Relaxed structures from a DFT study of these cases:
- C on O's site with added H near the interface of amorphous Al2O3 on amorphous InGaZn4O7
- C on O's site near the interface of amorphous Al2O3 on amorphous InGaZn4O7

They can include metastable forms and reference structures, such as a clean host or a free molecule. Learned potentials proposed many of the starting structures, and made any amorphous part.

A periodic cell (Al52CGa11In11O154Zn44, charge +1, net moment 1 μB), relaxed in r2SCAN:
273
Lattice="11 0 0 0 11 0 0 0 25.5228" pbc="T T T"
Al 3.6 1.317 0.05
Zn 3.574 4.35 0.068
Zn 0.525 1.284 0.181
O 5.531 3.905 0.179
Zn 2.349 6.861 0.239
O 8.571 7.737 0.211
Al 10.646 4.564 0.323
Zn 5.045 8.638 0.343
Ga 6.622 0.447 0.483
Zn 10.525 7.882 0.478
In 7.457 5.771 0.638
O 6.997 9.688 0.608
O 3.16 8.787 0.765
Zn 8.631 2.17 1.427
O 5.903 7.213 1.367
O 2.973 5.567 1.452
O 3.959 1.818 1.71
O 10.429 1.453 1.84
O 6.838 1.275 2.111
O 7.753 3.791 2.051
O 10.812 4.43 2.118
O 0.797 7.601 2.17
In 7.702 8.374 2.154
In 5.691 3.117 2.275
Zn 4.458 6.468 2.381
Zn 1.304 5.702 2.53
O 8.282 6.408 2.525
Zn 2.348 8.858 2.581
Zn 10.738 10.812 2.859
O 1.678 10.625 3.037
Ga 3.036 0.902 3.065
Zn 0.356 2.712 3.123
O 9.503 9.265 3.106
O 4.92 4.831 3.33
In 8.967 4.703 3.497
O 3.772 7.859 3.63
Zn 10.615 7.741 3.739
O 6.942 9.479 3.745
Zn 6.329 0.494 3.781
O 2.177 2.425 3.767
O 4.419 10.893 3.782
O 1.937 5.444 4.404
Zn 5.141 9.01 4.422
O 5.349 2.414 4.455
O 10.225 3.277 4.684
In 3.427 3.845 4.679
Ga 8.63 10.032 4.656
O 10.266 0.159 4.814
Zn 5.839 5.736 4.788
O 9.927 6.189 4.78
Zn 2.571 7.263 5.029
O 0.892 8.394 5.056
O 7.616 0.462 5.325
O 7.629 4.812 5.253
Zn 0.98 10.364 5.418
Zn 4.425 0.73 5.589
O 6.596 7.279 5.601
In 0.358 4.777 5.685
Zn 9.517 1.641 5.887
Ga 8.319 6.504 5.89
O 2.587 0.403 6.064
O 4.74 4.656 6.074
In 6.495 3.184 6.161
O 8.93 9.115 6.312
O 5.015 9.694 6.258
O 1.946 3.651 6.621
O 2.785 7.761 6.878
Zn 6.673 10.832 6.935
Zn 1.671 1.724 7.039
C 9.122 7.993 7.009
O 5.483 1.463 7.097
O 8.235 2.419 7.162
In 0.564 7.901 7.163
Zn 5.896 8.216 7.226
Zn 3.139 9.755 7.254
O 0.401 5.84 7.489
O 0.98 9.873 7.453
O 10.819 1.634 7.555
Zn 4.729 5.022 7.94
O 6.311 4.045 8.261
O 6.854 9.598 8.435
Zn 9.75 2.889 8.539
Ga 1.983 4.019 8.474
O 5.312 6.897 8.543
Zn 4.274 1.287 8.609
Zn 3.334 7.085 8.572
Zn 0.103 0.035 8.685
Zn 7.068 2.294 8.771
O 2.656 2.283 8.885
O 3.951 10.389 8.938
In 8.633 8.569 9.121
O 3.228 5.172 9.191
Zn 10.412 5.611 9.158
O 8.879 4.489 9.325
Zn 7.173 5.401 9.291
O 0.531 3.964 9.586
O 2.132 7.986 9.679
O 9.622 10.28 9.767
O 5.757 1.455 9.95
O 8.627 2.077 10.104
Zn 5.734 10.271 10.053
O 10.416 7.209 10.233
O 1.203 0.149 10.309
O 7.586 7.066 10.268
Zn 5.646 7.417 10.431
In 2.843 9.753 10.657
Ga 8.586 0.416 10.887
In 2.211 1.867 10.969
Ga 1.078 7.371 11.033
Ga 8.527 3.673 11.161
O 6.689 4.03 11.249
O 4.726 8.891 11.229
Zn 3.53 5.176 11.254
O 7.206 10.354 11.332
Ga 5.497 2.554 11.385
Zn 0.516 4.451 11.525
Zn 10.875 10.173 11.486
O 3.808 3.281 11.599
Zn 8.973 6.99 11.747
O 3.537 0.424 11.784
O 9.668 4.997 11.835
O 5.017 6.222 11.921
O 1.765 5.896 12.008
O 1.212 8.9 12.039
O 9.748 0.483 12.305
O 0.779 2.7 12.251
O 9.401 8.678 12.634
Zn 6.493 5.344 12.789
O 8.454 2.709 12.887
Zn 4.736 7.914 12.987
Zn 7.762 9.627 13.043
O 5.704 1.667 13.09
Ga 10.197 2.064 13.217
Al 4.18 0.578 13.389
O 8.02 6.29 13.581
Zn 0.009 8.617 13.684
Zn 9.677 5.338 13.813
O 3.026 7.581 13.878
Zn 4.312 3.331 14.008
Ga 7.12 2.457 14.133
Al 2.027 6.128 14.054
O 6.353 8.363 14.09
Zn 1.629 2.655 14.189
O 2.709 4.467 14.208
O 0.23 6.698 14.213
O 3.272 1.693 14.302
O 6.187 4.112 14.311
O 4.245 10.019 14.303
O 10.468 3.747 14.402
O 0.221 1.284 14.475
O 7.207 10.682 14.6
O 1.236 9.652 14.824
Al 2.866 8.973 14.941
Al 7.573 7.351 14.97
Al 5.791 9.796 15.256
Al 0.36 0.004 15.581
O 7.813 1.918 15.761
O 9.068 7.826 15.827
Al 8.127 0.206 15.981
O 4.332 5.719 15.993
O 1.819 6.042 15.982
O 9.703 10.427 15.952
O 4.596 3.278 16.134
Al 10.751 3.781 16.117
Al 2.964 4.452 16.137
Al 5.887 4.803 16.054
Al 0.176 6.742 16.053
O 1.492 3.266 16.244
O 6.801 6.401 16.206
O 5.324 0.177 16.545
O 10.11 5.431 16.583
O 3.189 8.459 16.584
O 6.398 8.926 16.688
O 7.395 4.177 16.964
Al 9.722 8.975 16.975
O 0.898 0.531 17.088
Al 4.826 1.806 17.085
O 0.333 8.221 17.064
O 9.846 2.872 17.251
Al 3.502 6.505 17.403
Al 1.607 2.004 17.531
Al 7.949 2.552 17.536
Al 8.552 5.379 17.54
O 7.73 0.05 17.724
Al 6.412 7.475 17.786
Al 1.926 8.677 17.829
O 3.279 1.548 17.925
O 3.057 4.737 17.92
Al 6.075 10.27 17.98
O 6.151 2.357 18.19
O 5.018 6.559 18.423
O 7.775 6.614 18.552
O 2.409 7.209 18.617
O 9.457 9.438 18.669
O 1.084 2.949 18.92
O 2.222 10.048 18.85
O 8.768 1.921 19.109
Al 10.189 3.081 19.112
O 9.163 4.585 19.09
O 5.954 8.831 19.06
Al 8.93 0.156 19.247
O 5.084 0.155 19.325
Al 3.323 0.367 19.256
Al 2.495 4.19 19.476
Al 5.722 3.1 19.715
O 6.439 4.696 20.044
O 3.918 3.099 20.098
O 1.119 5.292 20.066
Al 8.167 5.626 20.147
Al 5.176 5.935 20.073
O 0.711 8.415 20.142
Al 9.983 8.51 20.065
O 10.66 0.257 20.263
Al 2.001 6.962 20.326
Al 1.17 10.149 20.422
O 9.318 6.996 20.465
O 3.555 5.575 20.631
Al 5.015 8.647 20.556
O 7.742 10.804 20.555
O 2.43 0.435 20.797
Al 6.095 0.35 20.873
O 10.524 3.033 20.95
O 3.285 8.332 20.969
O 5.889 2.076 21.146
O 5.837 7.165 21.183
Al 0.558 4.368 21.433
O 5.271 9.985 21.649
Al 10.729 1.429 21.676
O 9.501 9.183 21.651
Al 4.236 2.623 21.842
O 8.355 5.537 22.016
O 2.168 3.763 22.067
O 1.809 6.624 22.138
Al 9.008 7.288 22.19
Al 8.385 10.477 22.231
O 0.932 10.062 22.366
O 9.219 1.121 22.527
Al 3.267 5.333 22.511
Al 2.333 0.312 22.589
Al 2.946 8.07 22.736
O 3.945 1.143 22.777
O 4.688 4.074 22.813
O 6.812 0.323 22.977
O 1.051 1.608 22.95
O 10.77 4.812 22.978
O 7.622 7.915 23.029
Al 5.952 7.226 23.077
O 4.185 6.835 23.162
Al 8.93 4.576 23.338
O 10.409 7.486 23.283
O 7.532 3.368 23.395
Al 10.591 9.303 23.384
Al 5.049 10.552 23.377
Al 7.879 1.65 23.545
O 3.237 9.833 23.487
Al 0.781 6.353 23.656
Al 1.632 3.248 23.79
O 8.94 9.941 23.903
Al 6.019 4.202 23.984
O 2.28 5.095 24.115
O 5.744 8.875 24.082
O 6.5 5.868 24.185
O 1.9 7.861 24.207
Al 7.708 8.859 24.584
O 3.01 2.718 24.778
Al 2.088 9.548 25.01
O 5.023 0.381 25.08
O 0.372 3.134 25.114
O 9.039 4.741 25.117
O 0.27 9.529 25.102
O 7.99 1.434 25.267
O 0.348 6.132 25.45
O 2.161 0.294 25.51

A periodic cell (Al52CGa11In11O154Zn44), relaxed in r2SCAN:
273
Lattice="11 0 0 0 11 0 0 0 25.5228" pbc="T T T"
Al 3.587 1.32 0.039
Zn 3.545 4.367 0.04
Zn 0.516 1.292 0.217
O 5.503 3.89 0.164
O 8.556 7.737 0.186
Al 10.646 4.552 0.338
Zn 2.247 6.933 0.351
Zn 5.049 8.62 0.357
Ga 6.616 0.454 0.472
Zn 10.501 7.87 0.454
O 6.994 9.693 0.588
In 7.486 5.768 0.655
O 3.165 8.814 0.776
Zn 8.595 2.208 1.434
O 2.951 5.566 1.434
O 5.93 7.191 1.384
O 3.92 1.827 1.697
O 10.395 1.461 1.858
O 6.81 1.312 2.08
O 7.731 3.846 2.069
O 10.813 4.428 2.13
O 0.831 7.578 2.128
In 7.717 8.388 2.142
In 5.654 3.129 2.262
Zn 4.439 6.467 2.367
O 8.425 6.452 2.501
Zn 1.322 5.662 2.575
Zn 2.372 8.864 2.622
Zn 10.709 10.82 2.873
Ga 3.029 0.902 3.063
O 9.515 9.254 3.12
O 1.654 10.622 3.054
Zn 0.313 2.722 3.158
O 4.835 4.804 3.29
In 8.947 4.734 3.561
O 3.773 7.852 3.611
Zn 10.603 7.686 3.671
O 6.94 9.547 3.663
Zn 6.277 0.534 3.763
O 2.132 2.397 3.769
O 4.391 10.883 3.757
O 5.312 2.43 4.429
O 1.944 5.435 4.438
Zn 5.234 8.911 4.429
Ga 8.592 10.08 4.639
O 10.21 3.316 4.718
In 3.397 3.781 4.687
Zn 5.708 5.682 4.772
O 10.299 0.111 4.854
O 9.917 6.219 4.862
O 0.969 8.363 4.972
Zn 2.642 7.242 5.096
O 7.63 0.593 5.217
O 7.546 4.872 5.25
Zn 1.089 10.344 5.297
O 6.365 7.311 5.444
Zn 4.433 0.62 5.615
In 0.362 4.83 5.737
Zn 9.471 1.61 5.885
Ga 8.094 6.608 5.883
O 2.573 0.362 6.074
O 4.661 4.62 6.084
In 6.453 3.163 6.175
O 5.051 9.742 6.199
O 8.351 9.27 6.312
O 1.851 3.595 6.646
O 3.331 7.689 6.832
In 10.971 8.039 6.843
Zn 6.74 10.704 6.883
Zn 1.586 1.645 7.014
C 8.839 8.093 6.973
O 5.51 1.411 7.075
O 8.24 2.454 7.151
Zn 5.48 8.125 7.212
Zn 3.08 9.667 7.304
O 0.617 6.091 7.488
O 1.036 9.677 7.464
O 10.772 1.522 7.581
Zn 4.713 5.104 7.943
O 6.256 3.993 8.232
Zn 2.471 6.804 8.261
Zn 9.733 2.886 8.507
Ga 2.017 3.844 8.505
O 5.643 6.734 8.535
O 6.644 9.659 8.533
Zn 4.296 1.202 8.566
Zn 7.028 2.277 8.75
Zn 0.108 10.893 8.661
O 2.631 2.141 8.882
O 3.871 10.352 8.942
O 3.168 5.121 9.13
Zn 7.2 5.519 9.073
Zn 10.454 5.652 9.106
In 8.354 8.586 9.063
O 8.87 4.572 9.239
O 0.485 3.951 9.5
O 9.55 10.215 9.717
O 2.431 7.732 9.886
O 5.727 1.438 9.954
O 8.623 2.107 10.066
Zn 5.712 10.311 10.148
O 1.19 0.025 10.294
O 10.523 7.168 10.261
O 7.582 7.105 10.377
Zn 5.559 7.381 10.37
In 2.864 9.657 10.667
Ga 8.607 0.431 10.846
In 2.2 1.744 10.973
Ga 8.49 3.701 11.104
Ga 1.149 7.294 11.095
Zn 3.522 5.159 11.202
O 6.666 3.993 11.276
O 4.784 8.889 11.268
Ga 5.468 2.545 11.376
Zn 10.81 10.028 11.421
O 7.205 10.462 11.408
O 3.763 3.244 11.544
Zn 0.501 4.399 11.465
Zn 9.024 7.01 11.694
O 3.536 0.355 11.803
O 9.667 4.966 11.795
O 4.991 6.192 11.912
O 1.762 5.795 12.071
O 1.232 8.856 12.051
O 9.81 0.471 12.226
O 0.791 2.663 12.215
O 9.438 8.683 12.639
Zn 6.503 5.351 12.754
O 8.471 2.689 12.867
Zn 4.755 7.875 12.979
Zn 7.78 9.615 13.03
O 5.673 1.679 13.11
Ga 10.207 2.029 13.166
Al 4.172 0.553 13.403
O 8.038 6.269 13.577
Zn 0.044 8.606 13.691
Zn 9.692 5.32 13.766
O 3.035 7.549 13.881
Zn 4.326 3.291 14.013
Al 2.037 6.086 14.038
Ga 7.135 2.461 14.108
O 6.366 8.336 14.098
Zn 1.621 2.661 14.166
O 2.736 4.434 14.233
O 0.243 6.686 14.218
O 3.247 1.664 14.306
O 6.202 4.112 14.308
O 4.254 9.996 14.318
O 10.511 3.752 14.377
O 0.203 1.286 14.473
O 7.22 10.653 14.607
O 1.258 9.648 14.837
Al 2.88 8.943 14.937
Al 7.591 7.322 14.957
Al 5.806 9.767 15.249
Al 0.373 0.004 15.572
O 7.81 1.907 15.752
O 9.068 7.82 15.83
Al 8.139 0.197 15.973
Al 5.9 4.788 16.039
O 4.351 5.704 16.002
O 1.833 6.021 15.988
Al 0.189 6.719 16.048
O 9.718 10.421 15.954
O 4.605 3.258 16.132
Al 10.755 3.771 16.098
Al 2.978 4.431 16.138
O 1.494 3.257 16.25
O 6.833 6.381 16.215
O 5.327 0.163 16.546
O 10.111 5.42 16.58
O 3.197 8.43 16.586
O 6.379 8.905 16.697
O 7.394 4.16 16.968
Al 9.733 8.965 16.966
O 0.902 0.525 17.087
Al 4.832 1.789 17.081
O 0.339 8.201 17.061
O 9.85 2.862 17.237
Al 3.502 6.493 17.397
Al 1.611 1.999 17.527
Al 7.954 2.539 17.523
Al 8.543 5.379 17.522
O 7.734 0.029 17.717
Al 6.414 7.462 17.789
Al 1.93 8.659 17.821
O 3.283 1.537 17.924
O 3.068 4.722 17.924
Al 6.076 10.253 17.973
O 6.157 2.336 18.19
O 5.016 6.557 18.429
O 7.774 6.603 18.561
O 2.412 7.196 18.619
O 9.464 9.424 18.664
O 2.22 10.031 18.844
O 1.087 2.938 18.922
O 8.775 1.905 19.095
Al 10.19 3.074 19.095
O 9.162 4.575 19.078
O 5.969 8.823 19.072
Al 8.93 0.141 19.235
Al 3.32 0.351 19.247
O 5.08 0.137 19.321
Al 2.498 4.18 19.478
Al 5.726 3.085 19.71
O 6.44 4.681 20.043
O 3.924 3.088 20.095
O 1.118 5.287 20.063
Al 8.171 5.612 20.141
Al 5.177 5.921 20.07
O 0.713 8.403 20.144
Al 9.986 8.494 20.06
O 10.66 0.244 20.258
Al 2.004 6.954 20.326
Al 1.169 10.136 20.416
O 9.328 6.979 20.465
O 3.555 5.563 20.629
Al 5.021 8.632 20.559
O 7.743 10.797 20.55
O 2.429 0.42 20.789
Al 6.092 0.335 20.861
O 10.514 3.024 20.937
O 3.291 8.321 20.975
O 5.892 2.061 21.143
O 5.838 7.148 21.183
Al 0.552 4.356 21.422
O 9.5 9.171 21.644
Al 10.724 1.423 21.663
O 5.277 9.973 21.651
Al 4.238 2.612 21.837
O 2.165 3.748 22.044
O 8.354 5.527 22.015
O 1.811 6.621 22.137
Al 9.01 7.277 22.188
Al 8.387 10.469 22.224
O 0.93 10.053 22.363
O 9.216 1.115 22.518
Al 3.263 5.317 22.504
Al 2.328 0.305 22.581
Al 2.951 8.052 22.746
O 3.942 1.13 22.766
O 4.689 4.064 22.806
O 1.044 1.603 22.932
O 6.815 0.309 22.985
O 10.768 4.791 22.971
O 7.618 7.913 23.015
Al 5.954 7.207 23.077
O 4.189 6.812 23.158
Al 8.928 4.565 23.339
O 10.416 7.472 23.277
O 7.528 3.359 23.392
Al 10.593 9.29 23.377
Al 5.045 10.544 23.375
Al 7.88 1.642 23.544
O 3.233 9.825 23.485
Al 0.796 6.336 23.661
Al 1.618 3.24 23.775
O 8.943 9.932 23.893
Al 6.014 4.196 23.986
O 2.258 5.072 24.091
O 5.735 8.857 24.084
O 6.512 5.858 24.19
O 1.913 7.843 24.223
Al 7.695 8.861 24.567
O 3.003 2.715 24.753
Al 2.088 9.547 25.008
O 5.013 0.381 25.073
O 0.369 3.125 25.117
O 9.04 4.718 25.12
O 0.268 9.51 25.095
O 8 1.434 25.266
O 0.327 6.12 25.439
O 2.142 0.297 25.498

A periodic cell (Al52CGa11In11O154Zn44, net moment 2 μB), relaxed in r2SCAN:
273
Lattice="11 0 0 0 11 0 0 0 25.5228" pbc="T T T"
Al 3.609 1.342 0.044
Zn 3.554 4.388 0.046
Zn 0.545 1.325 0.185
O 5.503 3.884 0.163
O 8.553 7.746 0.157
Al 10.668 4.574 0.343
Zn 2.232 6.957 0.368
Zn 5.071 8.623 0.366
Ga 6.631 0.482 0.507
Zn 10.501 7.9 0.454
O 6.991 9.714 0.569
In 7.543 5.803 0.658
O 3.19 8.832 0.785
Zn 8.614 2.268 1.413
O 2.965 5.592 1.436
O 5.976 7.191 1.414
O 3.948 1.847 1.705
O 10.424 1.535 1.823
O 7.755 3.937 2.035
O 6.864 1.337 2.117
O 10.84 4.453 2.136
O 0.853 7.593 2.109
In 7.734 8.431 2.108
In 5.698 3.17 2.264
Zn 4.44 6.504 2.375
O 8.612 6.553 2.524
Zn 1.337 5.692 2.59
Zn 2.363 8.876 2.625
Zn 10.72 10.869 2.775
O 9.541 9.341 2.921
O 1.672 10.656 3.049
Ga 3.053 0.932 3.058
Zn 0.331 2.745 3.164
O 4.832 4.841 3.292
In 8.961 4.772 3.583
Zn 10.489 7.691 3.57
O 3.784 7.891 3.627
O 6.951 9.589 3.63
O 2.155 2.405 3.81
O 4.396 10.956 3.833
Zn 6.302 0.61 3.854
O 5.479 2.492 4.376
O 1.956 5.45 4.448
Zn 5.278 8.926 4.431
Ga 8.642 10.014 4.572
O 10.206 3.32 4.708
In 3.42 3.82 4.667
O 10.284 0.143 4.779
Zn 5.718 5.712 4.778
O 9.97 6.234 4.942
O 0.926 8.369 4.892
Zn 2.605 7.287 5.091
O 7.538 4.947 5.182
Zn 1.044 10.328 5.178
O 7.68 0.432 5.355
O 6.334 7.345 5.497
Zn 4.314 0.492 5.714
In 0.371 4.815 5.739
O 8.936 8.558 5.665
Ga 8.108 6.759 5.837
Zn 9.45 1.581 5.896
O 4.65 4.645 6.089
O 2.451 0.233 6.18
In 6.456 3.225 6.165
O 5.121 9.74 6.202
In 10.733 7.993 6.633
O 1.835 3.586 6.659
O 3.272 7.73 6.847
Zn 6.675 10.802 6.928
O 5.41 1.458 7.035
Zn 1.545 1.652 7.018
O 8.215 2.473 7.141
Zn 5.364 8.12 7.206
O 0.575 6.177 7.423
Zn 2.815 9.602 7.428
O 0.782 9.518 7.503
O 10.728 1.505 7.588
C 8.744 6.934 7.733
Zn 4.691 5.117 7.968
O 6.266 4.048 8.207
Zn 2.346 6.813 8.245
Zn 9.719 2.893 8.525
Ga 1.989 3.847 8.518
O 5.627 6.763 8.531
O 6.807 9.688 8.483
Zn 4.255 1.195 8.575
Zn 0.072 10.882 8.662
Zn 7.011 2.349 8.777
Zn 7.306 5.641 8.832
O 2.583 2.136 8.89
O 3.866 10.314 8.911
Zn 10.297 5.752 8.987
O 3.13 5.14 9.119
In 8.411 8.572 9.206
O 8.811 4.52 9.318
O 0.412 4.038 9.421
O 9.561 10.209 9.756
O 5.708 1.419 9.931
O 2.406 7.74 9.878
O 8.591 2.091 10.071
Zn 5.739 10.268 10.096
O 1.202 0.003 10.269
O 10.495 7.131 10.328
Zn 5.558 7.317 10.396
O 7.54 7.117 10.468
In 2.878 9.641 10.686
Ga 8.595 0.434 10.866
In 2.173 1.729 10.99
Ga 8.437 3.703 11.114
Ga 1.136 7.29 11.101
Zn 3.495 5.135 11.215
O 4.798 8.876 11.248
O 6.617 3.938 11.331
Ga 5.432 2.5 11.384
Zn 0.439 4.429 11.391
Zn 10.829 10.034 11.442
O 7.204 10.427 11.388
O 3.731 3.216 11.515
O 3.524 0.345 11.809
O 9.625 4.943 11.838
Zn 9.004 6.975 11.757
O 4.957 6.17 11.937
O 1.744 5.782 12.067
O 1.237 8.853 12.064
O 9.819 0.474 12.221
O 0.758 2.697 12.179
O 9.426 8.682 12.66
Zn 6.485 5.334 12.763
O 8.458 2.66 12.875
Zn 4.753 7.87 12.979
Zn 7.763 9.6 13.034
O 5.655 1.653 13.123
Ga 10.204 2.039 13.162
Al 4.152 0.547 13.415
O 8.02 6.254 13.605
Zn 0.034 8.604 13.701
Zn 9.681 5.305 13.793
O 3.03 7.544 13.879
Zn 4.327 3.28 14.046
Al 2.027 6.081 14.028
Ga 7.124 2.446 14.112
O 6.357 8.336 14.104
Zn 1.608 2.69 14.151
O 2.739 4.434 14.233
O 0.235 6.681 14.222
O 3.225 1.669 14.3
O 6.196 4.098 14.325
O 4.245 9.994 14.326
O 0.227 1.276 14.438
O 10.512 3.738 14.392
O 7.217 10.654 14.609
O 1.256 9.641 14.844
Al 2.876 8.934 14.941
Al 7.584 7.326 14.971
Al 5.8 9.771 15.256
Al 0.381 0.012 15.563
O 7.808 1.906 15.759
O 9.062 7.829 15.838
Al 8.141 0.198 15.973
O 4.353 5.705 16.007
O 1.831 6.02 15.986
O 9.724 10.43 15.95
O 4.598 3.258 16.146
Al 10.759 3.775 16.111
Al 2.973 4.44 16.144
Al 5.902 4.788 16.051
Al 0.192 6.721 16.052
O 6.834 6.383 16.231
O 1.496 3.263 16.256
O 5.326 0.166 16.552
O 10.109 5.424 16.583
O 3.199 8.427 16.589
O 6.379 8.909 16.701
O 7.396 4.162 16.977
Al 9.74 8.975 16.967
O 0.904 0.536 17.079
Al 4.835 1.791 17.094
O 0.341 8.202 17.066
O 9.852 2.864 17.244
Al 3.51 6.5 17.402
Al 1.615 2.005 17.532
Al 7.958 2.54 17.527
Al 8.542 5.386 17.529
O 7.74 0.032 17.719
Al 6.42 7.469 17.798
Al 1.933 8.664 17.827
O 3.285 1.543 17.934
O 3.07 4.731 17.93
Al 6.082 10.258 17.978
O 6.162 2.338 18.197
O 5.022 6.563 18.433
O 7.78 6.611 18.571
O 2.42 7.204 18.624
O 9.476 9.435 18.666
O 2.224 10.041 18.844
O 1.091 2.945 18.927
O 8.777 1.912 19.102
Al 10.193 3.08 19.102
O 9.168 4.583 19.084
O 5.977 8.829 19.077
Al 8.938 0.148 19.238
O 5.088 0.143 19.326
Al 3.328 0.356 19.253
Al 2.504 4.189 19.485
Al 5.736 3.094 19.715
O 6.448 4.689 20.048
O 3.935 3.1 20.101
O 1.126 5.299 20.066
Al 8.18 5.623 20.147
Al 5.184 5.928 20.075
O 0.724 8.414 20.145
Al 9.997 8.502 20.06
O 10.67 0.258 20.261
Al 2.014 6.965 20.331
Al 1.177 10.148 20.421
O 9.343 6.987 20.467
O 3.562 5.574 20.633
Al 5.03 8.642 20.566
O 7.75 10.805 20.552
O 2.44 0.429 20.793
Al 6.101 0.344 20.865
O 10.52 3.036 20.943
O 3.301 8.334 20.979
O 5.903 2.069 21.147
O 5.845 7.155 21.185
Al 0.558 4.37 21.422
O 9.513 9.185 21.641
Al 10.734 1.435 21.669
O 5.285 9.984 21.658
Al 4.253 2.626 21.843
O 2.173 3.762 22.044
O 8.358 5.544 22.021
O 1.821 6.637 22.141
Al 9.021 7.293 22.188
Al 8.399 10.481 22.223
O 0.942 10.067 22.363
O 9.224 1.128 22.521
Al 3.273 5.331 22.508
Al 2.341 0.318 22.585
O 3.954 1.145 22.774
O 4.701 4.078 22.812
Al 2.964 8.066 22.751
O 1.056 1.614 22.939
O 6.827 0.317 22.988
O 10.775 4.815 22.965
O 7.622 7.935 22.998
Al 5.964 7.214 23.078
O 4.2 6.822 23.16
Al 8.941 4.578 23.338
O 10.426 7.491 23.277
O 7.539 3.373 23.396
Al 10.607 9.306 23.378
Al 5.059 10.559 23.385
Al 7.887 1.654 23.548
O 3.247 9.842 23.491
Al 0.806 6.354 23.662
Al 1.635 3.262 23.774
O 8.955 9.945 23.892
Al 6.026 4.211 23.996
O 2.267 5.087 24.092
O 5.741 8.861 24.085
O 6.525 5.873 24.202
O 1.927 7.861 24.229
Al 7.693 8.882 24.549
O 3.009 2.732 24.763
Al 2.108 9.563 25.015
O 5.036 0.405 25.082
O 0.382 3.156 25.104
O 9.062 4.73 25.119
O 0.285 9.534 25.095
O 8.004 1.457 25.272
O 0.33 6.144 25.434
O 2.166 0.313 25.509
